DFT results

With DFT-LDA, we obtain for orthorhombic MgMn2O3 (Immm, No. 71) (remark: not the ground state) an average DOS within approximately ±0.4 eV of the Fermi level of 0.214 states/eV per atom, a spin polarization P close to the Fermi level of 34.47 % and a largest local spin magnetic moment μ_spin of 4.710 μB.